Simulation summary

[r²SCAN-D4//ωB97X-D3(BJ)] gaseous PF3, name: phosphorus trifluoride (remark: this method's mean absolute error is over its lab check's limit): vertical IP = 11.82 eV